compound	symmetry	system	method	remark	log₁₀ c_v for 50% N trapping at 100 °C (c_v in vacancies per host atom)	log₁₀ c_v for 50% N trapping at 400 °C (c_v in vacancies per host atom)	log₁₀ c_v for 50% N trapping at 800 °C (c_v in vacancies per host atom)
vanadium aluminum carbide V2AlC	P63/mmc	one N atom captured by the Al monovacancy	PBEsol on rescaled r2SCAN geometries	not checked against measurements	-5.3	-3.5	-2.7